Calculations on the band of the Si-Si stretch of SiH2 bonded to two Si (mixed with the Si-Si stretch of SiH3 bonded to Si; motion of the slab's own bonds; one mode per cell) at the reacting site after the step Si2H6(g) → Si2H5* + H* (at two bonded surface atoms (bare Si and bare Si)) on otherwise H-covered Si(110) (1.3 nm² cell) with PBEsol (remark: not checked against measurements; the product may have lower forms) yield an absolute IR intensity A per cell (E-field perpendicular to the surface) of 0.0 km/mol.
Calculations on the band of the bend of CH bonded to two C (the 6th highest in wavenumber of 6 such; one mode per cell) at the reacting site after the step O-H* + SiPh(OMe)3 → O-SiPh(OMe)2* + MeOH on amorphous SiO2 surface model (OH coverage = 4.1 nm⁻²) (supercell cross-section 1.5 nm²) with rev-vdW-DF2 (remark: not checked against measurements; one small patch, and a learned potential made the glass; the product may have lower forms) yield an absolute IR intensity A per cell (E-field perpendicular to the surface) of 0.9 km/mol.